## tetragonal BaTiO3 [P4mm, No. 99]
DFT (PBEsol) results
ΔE (vs. Pm-3m phase): -3.64 meV/atom

## In2GaAlS6 [P-6m2, No. 187], 4 GPa
DFT (PBEsol) results
V/N: 19.8 Å³/atom

## Al4SbPAs2 [Pm, No. 6], (001) biaxial strain, ε = -1%
GFN1-xTB (tight binding) results
remark: without LO-TO splitting
maximum zone-center phonon frequency (no LO-TO splitting): 423 1/cm

## Y3Au3Sb4 [I-43d, No. 220], (001) biaxial strain, ε = -1.2%
PET-MAD-S 1.6 (machine-learned potential) results
strain-induced change in total energy: 3.210 meV/atom
direction-averaged in-plane stress σ_ip (positive for tension): -1.763 GPa

## SnO2 [P6222, No. 180]
DFT (PBEsol) results
ΔH_f: -1.26 eV/atom
observed: SnO2 (rutile, P42/mnm): formation enthalpy = -138.8 kcal/mol

## Sr2Zn4TlIn [R-3m, No. 166]
PBE+D3 results
DOS near E_F (about ±0.2 eV): 0.372 states/eV per atom
Voigt–Reuss–Hill shear modulus: 14.32 GPa
isotropic Young's modulus in the Voigt–Reuss–Hill (VRH) scheme: 37.86 GPa
elastic stiffness coefficient c11: 54.28 GPa
elastic stiffness coefficient c12: 25.05 GPa
elastic stiffness coefficient c13: 26.31 GPa

## ordered Sn0.5Ge0.5 [P63mc, No. 186]
PET-OMat-S (machine-learned potential) results
Voigt–Reuss–Hill shear modulus: 26.82 GPa
isotropic Young's modulus in the Voigt–Reuss–Hill (VRH) scheme: 67.04 GPa
ΔE (vs. C2/m phase): -102.8 meV/atom

## WS2 [P63/mmc, No. 194], (0001) biaxial strain, ε = -2.4%
GFN1-xTB (tight binding) results
softest optical mode frequency at q = 0 (negative if unstable): 23.90 1/cm

## Mg2PI [R3m, No. 160], in the Mg2AsI lattice
PBE+D3(BJ) results
mean NN distance: 2.564 Å
average distance from the P site to its 4 nearest neighbors: 2.507 Å

## BaYbPBr [R3m, No. 160], -1.2% [0001] uniaxial strain
DFT (PBE) results
⟨ε_⊥⟩: 0.289 %

## AlN
PET-OMAD-S (machine-learned potential) results
bulk modulus B: 193 GPa
observed: bulk modulus = 210 GPa (wurtzite, 300 K, adiabatic, derived from single-crystal stiffnesses)

## rock-salt SnP [Fm-3m, No. 225]
revTPSS results
ΔH_f: -0.09 eV/atom

## Mo3Fe3Al2C2 [P-4m2, No. 115]
LAK results
DOS near E_F (about ±0.2 eV): 0.585 states/eV per atom
electron spin polarization in an energy window around E_F: -38.59 %
largest local spin magnetic moment μ_spin: 2.682 Bohr magnetons

## VPBr, sheet, in-plane strain: +1%, biaxial
DFT (PBEsol) results
computed bandgap energy: 0.00 eV

## GaVC2 [R3m, No. 160]
DFT (PBEsol) results
harmonic mean of the directional hole effective masses: 0.881 m0

## Rb3Cl2Br [P-3m1, No. 164]
DFT (PBE) results
calculated density: 3.338 g/cm^3
mean NN distance: 3.474 Å
unit cell dimension a: 5.731 Å
unit cell dimension c: 7.120 Å
d_avg (Rb site to first-shell neighbours): 3.717 Å